- amorphous SiO2 with 4.1 OH per nm², reaction [C2H2N3]* + Mo(CO)6 → [C2H2N3]Mo(CO)5* + CO at a full inhibitor layer of 1,2,4-triazole (bound by triazole + OH* → C2H2N3* + H2O; 3.4 per nm²), less one molecule per cell,, 1.45 nm² cell, gas at 10 Pa: transition-state theory on HSE06-D3(BJ)//r2SCAN+rVV10 (remark: not checked against measurements; one patch of a glass that a learned potential made; the slab has a lower form; with estimated vibrations) Arrhenius activation energy for product desorption into the gas phase at 250 °C 0.25 eV, log10(k_des/s⁻¹) of the gaseous product at 250 °C 11.1